Simulation summary

r2SCAN with HSE06 band edges predicts that tantalum on the zinc site in MgZn₃Se₄ in P-43m (an ordered alloy) has a 0–0 transition energy for electron capture starting from charge state +2 of 1.52 eV, a Franck–Condon shift for electron capture at charge +2 of 0.31 eV, a mean phonon energy of the q → q − 1 electron-capture transition with q = +2 of 27 meV, a Huang–Rhys factor S (lower bound, electron capture, q = +2) of 11.6, a classical ΔE_b for nonradiative electron capture at charge +2 of 1.16 eV and a full width at half maximum of the emission band at room temperature for electron capture at charge +2 of 0.31 eV.
r2SCAN ΔSCF gives an O atom (neighbours Ga at 1.90 Å (which has 4 O), Ga at 1.93 Å (3 O), Zn at 2.06 Å (4 O), Zn at 2.20 Å (4 O); 2.77 Å from the defect) at an O vacancy holding one H (charge +1; as H on metal; the missing O was bonded to 2 Ga and 1 Zn; nearest metals Ga at 1.8 Å, Ga at 2.7 Å, Zn at 3.0 Å, Zn at 3.5 Å and Ga at 3.6 Å) in a-GaZnO (Ga:Zn = 1:1) (remark: not checked against measurements; a learned potential made the glass; without the cell's charged background, about 0.2 eV higher per unit of positive charge) an O 1s core-level binding energy shift relative to the O average in the defect-free film of 0.89 eV.
HSE06+D3(BJ)//r2SCAN+rVV10 gives Au_2 on single-layer MoTe₂ (lowest form found, unreacted with the surface) (remark: the same calculation in r2SCAN+rVV10 missed its lab check) an E_b = [n E_adatom/slab − E_cluster/slab − (n − 1) E_slab]/n of 0.58 eV, an E_(N−1) + E_1 − E_N (adsorbed clusters and isolated adatom) of 1.16 eV and a per-atom atomization energy of the supported cluster, to free atoms and the bare surface of 1.96 eV.
harmonic transition-state theory on r2SCAN+rVV10//rev-vdW-DF2 predicts that H transfer from adsorbed CH₃OH to the surface, leaving adsorbed CH₃O, on Ru(0001) already bearing 1.9 MeCp ligands per square nanometer (1.59 nm² cell) (remark: the same calculation in rev-vdW-DF2 missed its lab check on clean surfaces' barriers) has a 200 °C forward rate constant, log10(k/s⁻¹) of 7.7, a 300 °C forward rate constant, log10(k/s⁻¹) of 8.6, a 400 °C forward rate constant, log10(k/s⁻¹) of 9.2 and a log10 k_b (s⁻¹ per site, unit coverages) at 300 °C of 0.4.